Computed values

Q: What does r2SCAN give for AlCo2Sn2 [#164]?
A: The formation energy is -0.08 eV/atom.